DFT results

At the GGA-PBEsol level, the (100) surface of Rb2CrCl4 [I4/mmm] (9.9 Å film) shows a net magnetization of 0.57 Bohr magnetons per atom. At the HSE12s level, Ni6CoPt [P-6m2] (remark: doubtful: the cell isn't fully relaxed) shows a net magnetization of 1.19 Bohr magnetons per atom.